Computed values

Task: estimate the r2SCAN+SOC result for TaW2ReP4 (P-6m2).
Answer: volume 14.7 Å³/atom

Task: estimate the DFT (LDA) result for ordered Ga$_{0.75}$Al$_{0.25}$Sb (Pm, no. 6).
Answer: volume 27.9 Å³/atom